{"compound": "amorphous SiO2 with 4.1 OH/nm²", "system": "band of the antisymmetric Si-C stretch of CH3 bonded to Si (mixed with the rock of CH3 bonded to Si; motion of the slab's own bonds; 2 modes per cell) at the reacting site after the step O-H* + SiMe3Cl → O-SiMe3* + HCl, 1.5 nm² supercell", "method": "PBEsol", "remark": "such values missed their lab check in r2SCAN+rVV10; one small patch, and a learned potential made the glass; the product may have lower forms; less sure, as it couples to atoms that were held", "ω_harm (intensity-weighted mean) [cm-1]": 668}
{"compound": "MgZnO2:W (space group Pmc2₁) with W substituting 6.25% of Zn, [W_Zn] = 1.3×10²¹ cm⁻³", "system": "ordered alloy, periodic array of neutral dopants, at the undoped r2SCAN lattice, site symmetry 1, no spin-orbit coupling", "method": "HSE06 on r²SCAN geometries", "remark": "not checked against measurements; another form is close in energy, and other methods may prefer it", "calculated mean energy of the minority-spin W d level in the gap (above the valence band edge) [eV]": 2.80, "calculated bottom of the minority-spin W d level in the gap (above the valence band edge) [eV]": 2.78, "calculated top of the minority-spin W d level in the gap (above the valence band edge) [eV]": 2.85, "filling of the minority-spin W d level in the gap [%]": 100, "share on W of the minority-spin W d level in the gap [%]": 26}
{"compound": "gallium zinc oxide (amorphous, 2 Ga per 1 Zn)", "system": "Zn atom (bonded to 4 O at 1.90 to 1.97 Å), quenched structure 7, no defects", "method": "r2SCAN", "remark": "such values missed their lab check; a learned potential made the glass", "nuclear quadrupole coupling constant C_Q of ⁶⁷Zn [MHz]": 16.1, "EFG asymmetry parameter η": 0.53}
{"compound": "Si dangling bond (backed by three O) with added NH2 near the interface of nitrided SiO2 on Si(001)", "system": "at a depth of 5.9 Å in amorphous SiO2 from interface 1", "method": "HSE06", "remark": "one site in one model; the site was built around H, so may be tight; a lower structure may be missing; not checked against measurements", "Eb (positive if bound) relative to an isolated NH2 radical at fixed charge 0 [eV]": 4.12, "NH2 removal energy to a free NH2 radical with EF at the silicon valence-band maximum [eV]": 3.94, "NH2-radical binding energy, positive if bound, Fermi level at the gap center of Si [eV]": 4.12, "binding energy relative to an isolated NH2 radical (positive if bound), EF at the Si conduction-band minimum [eV]": 4.12}